Calculated properties

[r2SCAN+rVV10] 1T-HfS2-monolayer-supported Mn6 cluster, lowest form found, unreacted with the surface (remark: this method missed its lab check): E_b = [n E_adatom/slab − E_cluster/slab − (n − 1) E_slab]/n = -0.10 eV, adatom detachment energy (one atom, final state an isolated adatom) = 0.07 eV, E_b/n relative to isolated gas-phase atoms (positive = bound) = 2.30 eV, dissociation energy into adsorbed 4-atom and 2-atom clusters = 0.81 eV, dissociation energy into adsorbed 3-atom and 3-atom clusters = 0.98 eV
[r2SCAN+rVV10] Fe_5 cluster adsorbed on Rh(111), lowest form found, unreacted with the surface (remark: this method missed its lab check; the slab's magnetism may be an artefact; its magnetic state differs between methods): E_b = [n E_adatom/slab − E_cluster/slab − (n − 1) E_slab]/n = 0.25 eV, adatom detachment energy (one atom, final state an isolated adatom) = 0.39 eV, excess energy per atom relative to the bulk metal = 0.36 eV, E_b/n relative to isolated gas-phase atoms (positive = bound) = 4.53 eV, dissociation energy into adsorbed 3-atom and 2-atom clusters = 0.63 eV
[r2SCAN+rVV10] a 6-atom Au cluster on monolayer MoSe2, lowest form found, unreacted with the surface (remark: this method missed its lab check; the flat form isn't level): E_b = [n E_adatom/slab − E_cluster/slab − (n − 1) E_slab]/n = 1.46 eV, excess energy per atom relative to the bulk metal = 1.32 eV, E_b/n relative to isolated gas-phase atoms (positive = bound) = 2.50 eV, dissociation energy into adsorbed 4-atom and 2-atom clusters = 1.87 eV, dissociation energy into adsorbed 3-atom and 3-atom clusters = 2.65 eV
[DFT-PBEsol] Zn_3 cluster on the clean TaC(100) surface, lowest form found, unreacted with the surface (remark: the same calculation in r2SCAN+rVV10 missed its lab check): E_b = [n E_adatom/slab − E_cluster/slab − (n − 1) E_slab]/n = 0.46 eV, adatom detachment energy (one atom, final state an isolated adatom) = 0.78 eV, excess energy per atom relative to the bulk metal = 0.46 eV, E_b/n relative to isolated gas-phase atoms (positive = bound) = 1.12 eV
[rev-vdW-DF2] Mg_3 cluster supported on a MoTe2 monolayer, lowest form found, unreacted with the surface (remark: the same calculation in r2SCAN+rVV10 missed its lab check): E_b = [n E_adatom/slab − E_cluster/slab − (n − 1) E_slab]/n = 0.25 eV, adatom detachment energy (one atom, final state an isolated adatom) = 0.50 eV, excess energy per atom relative to the bulk metal = 0.83 eV, E_b/n relative to isolated gas-phase atoms (positive = bound) = 0.55 eV
[rev-vdW-DF2] W_4 cluster on the clean GaN(10-10) surface, lowest form found, unreacted with the surface (remark: the same calculation in r2SCAN+rVV10 missed its lab check; the intact adatom is only metastable; rests on an intact structure that is metastable against reacting with the surface; the flat form isn't level): E_b = [n E_adatom/slab − E_cluster/slab − (n − 1) E_slab]/n = 1.09 eV, adatom detachment energy (one atom, final state an isolated adatom) = 1.83 eV
[DFT-PBEsol] 3-atom Co cluster on the clean C-type (bixbyite) In2O3(111) surface, lowest form found, including any reaction with the surface (remark: the same calculation in r2SCAN+rVV10 missed its lab check; it reacts with the surface, and a lower structure may well be missing; its magnetic state differs between methods): E_b = [n E_adatom/slab − E_cluster/slab − (n − 1) E_slab]/n = 0.43 eV, excess energy per atom relative to the bulk metal = 1.17 eV, E_b/n relative to isolated gas-phase atoms (positive = bound) = 4.65 eV
[RPBE] Sb_4 cluster on the clean RuO2(110) surface, lowest form found, unreacted with the surface (remark: the same calculation in r2SCAN+rVV10 missed its lab check; the program warned about an electronic state; the slab's magnetism may be an artefact): E_b = [n E_adatom/slab − E_cluster/slab − (n − 1) E_slab]/n = 0.50 eV, adatom detachment energy (one atom, final state an isolated adatom) = 0.69 eV, E_b/n relative to isolated gas-phase atoms (positive = bound) = 2.54 eV, dissociation energy into adsorbed 2-atom and 2-atom clusters = 0.05 eV
[r2SCAN+rVV10] Zn_3 cluster adsorbed on Ti(0001), lowest form found, unreacted with the surface (remark: this method missed its lab check; the slab's magnetism may be an artefact): E_b = [n E_adatom/slab − E_cluster/slab − (n − 1) E_slab]/n = 0.16 eV, adatom detachment energy (one atom, final state an isolated adatom) = 0.29 eV, excess energy per atom relative to the bulk metal = -0.18 eV, E_b/n relative to isolated gas-phase atoms (positive = bound) = 1.87 eV
[rev-vdW-DF2] cluster of 5 rhodium atoms on the bare La2O3(0001) surface, hexagonal polymorph, lowest form found, unreacted with the surface (remark: the same calculation in r2SCAN+rVV10 missed its lab check): E_b = [n E_adatom/slab − E_cluster/slab − (n − 1) E_slab]/n = 1.42 eV, adatom detachment energy (one atom, final state an isolated adatom) = 2.20 eV, excess energy per atom relative to the bulk metal = 2.02 eV, E_b/n relative to isolated gas-phase atoms (positive = bound) = 4.09 eV, dissociation energy into adsorbed 3-atom and 2-atom clusters = 3.49 eV
[r2SCAN+rVV10] a 2-atom Fe cluster on a free monolayer of MoS2, with one top S in 16 missing, lowest form found, unreacted with the surface (remark: this method missed its lab check; each separated part has a vacancy of its own; its magnetic state differs between methods): E_b = [n E_adatom/slab − E_cluster/slab − (n − 1) E_slab]/n = -0.54 eV, adatom detachment energy (one atom, final state an isolated adatom) = -1.09 eV
[r2SCAN+rVV10] 4-atom magnesium cluster supported on β-Si3N4(10-10) bearing 4.5 NH2 and 4.5 NH per square nanometre, lowest form found, unreacted with the surface (remark: this method missed its lab check): E_b = [n E_adatom/slab − E_cluster/slab − (n − 1) E_slab]/n = 0.53 eV, adatom detachment energy (one atom, final state an isolated adatom) = 0.97 eV, excess energy per atom relative to the bulk metal = 0.93 eV, E_b/n relative to isolated gas-phase atoms (positive = bound) = 0.89 eV, dissociation energy into adsorbed 2-atom and 2-atom clusters = 1.56 eV
[DFT-PBEsol] 4-atom Pd cluster on CH3-terminated Si(111), with one CH3 per top-layer Si atom, lowest form found, unreacted with the surface (remark: the same calculation in r2SCAN+rVV10 missed its lab check; may include a change of the surface itself; an atom lies within the surface; the lowest form lies wholly beneath the top layer; the flat form isn't level): E_b = [n E_adatom/slab − E_cluster/slab − (n − 1) E_slab]/n = 0.27 eV
[r2SCAN+rVV10] Sb_2 on F-terminated TiN(111), F filling every site of the next N layer, lowest form found, unreacted with the surface (remark: this method missed its lab check; rests on an intact structure that is metastable against reacting with the surface; an idealized termination): E_b = [n E_adatom/slab − E_cluster/slab − (n − 1) E_slab]/n = 1.40 eV, adatom detachment energy (one atom, final state an isolated adatom) = 2.80 eV
[RPBE] Zn_4 cluster adsorbed on Ta(110), lowest form found, unreacted with the surface (remark: the same calculation in r2SCAN+rVV10 missed its lab check): E_b = [n E_adatom/slab − E_cluster/slab − (n − 1) E_slab]/n = 0.02 eV, adatom detachment energy (one atom, final state an isolated adatom) = 0.06 eV, excess energy per atom relative to the bulk metal = -0.46 eV, E_b/n relative to isolated gas-phase atoms (positive = bound) = 1.20 eV, dissociation energy into adsorbed 2-atom and 2-atom clusters = 0.13 eV
[r2SCAN+rVV10] Sb_2 cluster on the clean RuAl(110) surface, lowest form found, unreacted with the surface (remark: this method missed its lab check; the program warned about an electronic state; the slab's magnetism may be an artefact): E_b = [n E_adatom/slab − E_cluster/slab − (n − 1) E_slab]/n = 0.01 eV, adatom detachment energy (one atom, final state an isolated adatom) = 0.03 eV, E_b/n relative to isolated gas-phase atoms (positive = bound) = 4.36 eV
[r2SCAN+rVV10] clean distorted cubic TaN(100) surface with an adsorbed Mn_3 cluster, lowest form found, unreacted with the surface (remark: this method missed its lab check; a much lower form may have been missed; rests on an intact structure that is metastable against reacting with the surface; the slab's magnetism may be an artefact; a soft, vacancy-free slab, unlike the real crystal): E_b = [n E_adatom/slab − E_cluster/slab − (n − 1) E_slab]/n = 0.53 eV
[r2SCAN+rVV10] a 2-atom Ti cluster on bare Ge(100), with buckled dimers (p(2×2)), lowest form found, including any reaction with the surface (remark: this method missed its lab check; an atom lies within the surface; includes the cost of raising sunken adatoms to the surface; it reacts with the surface, and a lower structure may well be missing): E_b = [n E_adatom/slab − E_cluster/slab − (n − 1) E_slab]/n = -0.19 eV